Calculated properties

We ran r²SCAN on Cu on Si's site in 4H-SiC (P63mc) (on the hexagonal site of Si, net spin 1 μB at charge -2 and 0 μB at charge -3) and found that its configuration coordinate displacement ΔQ for the -2/-3 transition is 0.53 amu^½ Å and its maximum atomic displacement between charge states -2 and -3 is 0.04 Å. When a hole-induced peroxide defect (self-trapped holes, net charge +2) in amorphous In-Ga-Zn oxide of atomic ratio In:Ga:Zn = 5:1:6 (on atoms within a few Å of an O site at the top of the valence band, originally bonded to Ga at 1.90 Å, Zn at 1.95 Å, Zn at 2.07 Å, In at 2.33 Å) is calculated with DD-PBE0 (remark: a learned potential made the glass; not checked against measurements, and a related check on crystals missed; one site in one model), the (2+/0) level's depth below the conduction band minimum is 1.71 eV and the (2+/0) level relative to the valence band maximum is 1.17 eV. We ran r2SCAN+rVV10 on layered hexagonal phase of AlN with a scandium cation fraction of 27.1%, constrained to stay flat (Al35Sc13N48 SQS supercell, one configuration, coherent with wurtzite (0001) at -1% biaxial strain) and found that its cell volume divided by the number of cation sites is 19.99 Å³, its c/a ratio is 1.414 and its mean biaxial stress (tension positive) is -35.2 GPa. We ran PBE0-D3(BJ)//ωB97X-D3(BJ) on the gas-phase dissociative ionization e⁻ + Si(CH2SiMe3)F3 → SiF3⁺ + CH2SiMe3 + 2 e⁻ (remark: not checked against measurements) and found that its thermochemical reaction threshold ΔE(0 K) is 13.52 eV. We ran rev-vdW-DF2 on adsorbed C6H6 on the Ru/Si-terminated (110) surface of CsCl-type RuSi and found that its minimum bond length from adsorbed-species carbon to surface ruthenium is 2.35 Å and its max. C-C bond length (adsorbate) is 1.46 Å. When the SiBr4/NiAl(110) adsorption system with a bare substrate (non-dissociative adsorption, θ = 1.08 nm⁻²) is calculated with r2SCAN+rVV10 (remark: at best metastable, as a reacted form is lower in r2SCAN+rVV10), the min. nonbonded d(Br···Al), Br in adsorbate, Al in surface is 3.70 Å and the largest change in Br-Si bond length on adsorption is 0.006 Å. We ran optB86b-vdW on r2SCAN geometries on vacancy-mediated migration of Zn in HfN (Fm-3m, cubic) (occupying the Hf lattice site, associated with a missing Hf atom) (remark: not checked against measurements) and found that its solute–vacancy binding energy (positive = attractive) is 0.11 eV. We ran PBEsol on r2SCAN geometries on Si at the C position (Si_C) in CTi (Fm-3m, cubic) (rich limits from the elemental reference phases or the onset of spontaneous vacancy formation, neglecting secondary compound phases) (remark: not checked against measurements) and found that its Si impurity formation energy in the Ti-rich limit, referenced to bulk Si is 2.45 eV and its Si impurity formation energy in the C-rich limit, referenced to bulk Si is 3.12 eV. When a surface Al atom (bonded to 5 O, and to N of the adsorbate; 1.8 Å below the adsorbate-free surface's top heavy atom) beside intact adsorbed NMe3 on amorphous Al2O3 with a surface OH density of 7.2 nm⁻² (θ = 0.90 nm⁻²) is calculated with PBEsol ΔSCF on r2SCAN+rVV10 geometries (remark: one small patch, and a learned potential made the glass; the surface is metastable, as it has a lower form), the binding energy offset of the aluminum 2p3/2 photoemission peak from the substrate's own peak is 0.55 eV. We ran transition-state theory on rev-vdW-DF2//r2SCAN+rVV10 (no better than guessing on published processes) on the initial uptake of (cyclopentadienyl)tris(dimethylamido)hafnium after the inhibitor butanethiol (100 Pa; a full layer wherever it stays) on clean Cu(111) vs. amorphous SiO2 with 4.1 OH/nm² (precursor partial pressure 10 Pa) (remark: this method missed its lab check on sticking probabilities; first steps on ideal surfaces, not a film's selectivity; one patch of a glass that a learned potential made; the slab has a lower form; this approach missed its lab check on selectivity; uptake on Cu(111) is rough) and found that its log10 of the uptake rate ratio of Cu(111) to SiO2 at 150 °C is -36.9 and its log10 of the uptake rate ratio of Cu(111) to SiO2 at 250 °C is -31.6. When the gas-phase dissociative electron attachment e⁻ + AlCl2(NH2) → AlCl2⁻ + NH2 is calculated with PBE0-D3(BJ)//ωB97X-D3(BJ) (remark: not checked against measurements), the thermochemical reaction threshold ΔE(0 K) is 2.14 eV. We ran transition-state theory on optB88-vdW//r2SCAN+rVV10 on the reaction Hf(NMe2)4 → C8H23HfN4* + H* (by C-H scission; Hf(NMe2)4 = tetrakis(dimethylamido)hafnium) at a full inhibitor layer of butanal (bound by butanal → C4H7O* + ½ H2; 4.0 per nm²), less one molecule per cell, on clean W(110) (A = 1.48 nm², P = 10 Pa) (remark: not checked against measurements; with estimated vibrations) and found that its Arrhenius parameter Ea for the rate constant from the adsorbed state at 250 °C is 0.72 eV, its log10[k(250 °C)/s⁻¹] for the adsorbed precursor state reacting is 1.6, its log10 of the reverse rate constant in s⁻¹ at 250 °C is 4.4 and its log10 of the reactive uptake coefficient at 250 °C is -6.1. We ran PBEsol + dilute-defect thermodynamics on a Ni interstitial (Ni_i) in Ni2Si (Pnma, orthorhombic) (near-⟨010⟩ Ni-Ni split interstitial on the Ni site) (remark: not checked against measurements) and found that its apparent defect formation energy at 300 °C, stoichiometric composition is 3.42 eV, its effective defect formation energy E_f,eff from the local Arrhenius slope of concentration at 300 °C, off-stoichiometric with 0.2 at.% excess Ni is 3.12 eV and its effective defect formation energy E_f,eff from the local Arrhenius slope of concentration at 300 °C, off-stoichiometric with 0.2 at.% excess Si is 4.22 eV. When an O atom (neighbours Ga at 1.84 Å (which has 3 O), In at 2.14 Å (5 O), In at 2.17 Å (5 O); 2.83 Å from the defect) at interstitial H (charge -1; as H on metal; nearest metals Ga at 1.6 Å, Zn at 2.1 Å, Ga at 3.2 Å, Zn at 3.4 Å and In at 3.7 Å) in amorphous InGaZnO4 of low density (4.75 g/cm³) is calculated with r²SCAN (remark: such values missed their lab check; a learned potential made the glass; usually not the lowest form at this charge; the sign means little, as η is near 1), the electric quadrupole coupling constant C_Q of the O-17 nucleus is 4.21 MHz and the asymmetry ηQ of the quadrupole coupling tensor is 0.83. When Ru(tmm)(CO) adsorbed on Al-terminated RuAl(100) (tmm: trimethylenemethane) is calculated with rev-vdW-DF2, the minimum bond length from adsorbed-species ruthenium to surface aluminum is 2.52 Å, the shortest adsorbate-surface Ru-Ru bond length is 3.01 Å, the minimum bond length from adsorbed-species carbon to surface aluminum is 2.32 Å, the maximum Ru–C bond distance in the adsorbate is 2.43 Å, the max. C-C bond length (adsorbate) is 1.46 Å and the C–O bond distance in the adsorbate is 1.18 Å. We ran ωB97X-D3(BJ) on gaseous Pt(OH) (name: hydroxoplatinum) and found that its R_Pt–O is 1.875 Å.